## Cu2Si (Immm)
PBEsol results
electrical resistivity at 300 K: 8.8 micro-ohm cm

## W3Te5Se (Cm), on the lattice of W3Te5S
PBE0-1/3 results
calculated smallest valence-to-conduction band gap at the same k-point: 2.654 eV

## In2PbGeTe2 (Cm, monoclinic), (001) in-plane biaxial strain of +3%, no out-of-plane cell relaxation
r²SCAN+rVV10 results
E(ε) − E(0): 15.15 meV per atom
direction-averaged in-plane stress σip (positive for tension): 2.136 GPa

## K2Y2Se3S (Cm, monoclinic)
r2SCAN results
directionally averaged hole effective mass (harmonic mean): 0.511 m_e
highest Γ-point phonon frequency of the simulation cell: 247.8 cm^-1
excess enthalpy over a mechanical mixture of P-3m1 KYS2 and P-3m1 KYSe2: 4.323 meV per atom

## Y2CN2O2 (P-3m1, trigonal), (0001) in-plane biaxial strain of +3%, no out-of-plane cell relaxation
PBEsol results
E(ε) − E(0): 19.38 meV per atom
direction-averaged in-plane stress σip (positive for tension): 7.293 GPa

## Ca2MgNi2 (Immm, orthorhombic)
HSE06 results
formation energy: -0.11 eV atom⁻¹

## HfSnSi2CGe3 (Cm, monoclinic)
MACE-MPA-0 (machine-learned potential) results
volume: 20.1 Å^3/atom

## Lu2TaNbSe8 (C2, monoclinic)
PBEsol results
frequency of the lowest Γ-point optical mode (negative values denote imaginary frequencies): 44.54 cm^-1

## CoCuW2P4 (P-3m1, trigonal)
PBEsol results
incompressibility: 202 GPa

## full-Heusler MnCo2Al, (111) plane strained biaxially by -1.2%
r²SCAN+rVV10 results
density of electronic states g(E) within roughly 0.2 eV on either side of the Fermi level: 0.511 states/eV per atom
average electron speed at the Fermi level: 1.901 10⁵ m/s
spin polarisation in the vicinity of the Fermi level: 44.40 %
largest atomic spin magnetic moment: 2.851 μ_B
E(ε) − E(0): 4.928 meV per atom
direction-averaged in-plane stress σip (positive for tension): -6.150 GPa

## Cu2Sb-type MnAlGe (P4/nmm), at 5 GPa
HSE06 results
density of electronic states g(E) within roughly 0.2 eV on either side of the Fermi level: 0.307 states/eV per atom
spin polarisation in the vicinity of the Fermi level: -36.32 %
largest atomic spin magnetic moment: 3.657 μ_B
experiment: MnAlGe (Cu2Sb type, P4/nmm) at ambient pressure: ordered moment 1.7 μB (for Mn, M(I) site)

## BaGaAlSe4 (P4/nbm), +0.75% biaxial strain in the (001) plane
rev-vdW-DF2 results
volume: 30.0 Å^3/atom

## YAsO2F2 (P-4m2, tetragonal)
PBEsol results
k (193 nm): 1.181

## ZrSnPtS6 (P3m1)
HSE06+D3(BJ) results
calculated smallest valence-to-conduction band gap at the same k-point: 1.914 eV

## SrAg2Y (Fm-3m, cubic)
r2SCAN results
mean free path of electrons at room temperature: 6.070 nm

## Ti2AgAl3 (Cmmm, orthorhombic), (010) in-plane biaxial strain of +1.5%, no out-of-plane cell relaxation
r2SCAN results
calculated E_gap: 0.00 eV